First-principles data

Sr2ScWO6 (space group P-1)
functional: r2SCAN+U
mean net atomic charge of Sr from Bader analysis: 1.63 e
mean net atomic charge of Sc from Bader analysis: 2.09 e
mean net atomic charge of W from Bader analysis: 2.86 e
mean net atomic charge of O from Bader analysis: -1.37 e

monoclinic Al3Ti4Hf2C3 (space group C2/c)
functional: r²SCAN
mean net atomic charge of Hf from Bader analysis: 1.66 e
mean net atomic charge of Ti from Bader analysis: 1.42 e
mean net atomic charge of Al from Bader analysis: -0.88 e
mean net atomic charge of C from Bader analysis: -2.12 e

triclinic Ag13Pd2 (space group P-1)
functional: r²SCAN
mean net atomic charge of Pd from Bader analysis: -0.22 e
mean net atomic charge of Ag from Bader analysis: 0.03 e

SrPd3Tl2 (space group P6/mmm)
functional: r²SCAN
mean net atomic charge of Sr from Bader analysis: 1.44 e
mean net atomic charge of Pd from Bader analysis: -0.46 e
mean net atomic charge of Tl from Bader analysis: -0.02 e

triclinic C40H20F10O6 (space group P-1)
functional: r2SCAN+rVV10
mean net atomic charge of C from Bader analysis: 0.31 e
mean net atomic charge of H from Bader analysis: 0.07 e
mean net atomic charge of O from Bader analysis: -1.17 e
mean net atomic charge of F from Bader analysis: -0.67 e

orthorhombic PbTeS3 (space group Pnma)
functional: r2SCAN+rVV10
mean net atomic charge of Pb from Bader analysis: 1.10 e
mean net atomic charge of Te from Bader analysis: 1.25 e
mean net atomic charge of S from Bader analysis: -0.78 e

tetragonal Ag3RuSc2 (space group P4/mmm)
functional: r²SCAN
mean net atomic charge of Sc from Bader analysis: 1.53 e
mean net atomic charge of Ru from Bader analysis: -1.82 e
mean net atomic charge of Ag from Bader analysis: -0.41 e

orthorhombic GdSi3N5 (space group P2_12_12_1)
functional: r²SCAN
mean net atomic charge of Gd from Bader analysis: 2.08 e
mean net atomic charge of Si from Bader analysis: 3.19 e
mean net atomic charge of N from Bader analysis: -2.33 e